crystal	system	functional	length of the tin–oxygen bond to the ligand [angstrom]	shortest Sn–OH2 bond length [angstrom]	greatest tin–oxygen bond length to an aqua ligand [angstrom]
aqueous [Sn(H3SiO4)(H2O)4]⁺ ion	roughly square pyramidal, singlet, ligand bound by 1 O, protonated at O ×3; ligand, in any protonation state: silicate	B3LYP-D4/C-PCM with no outer waters	2.110	2.340	2.886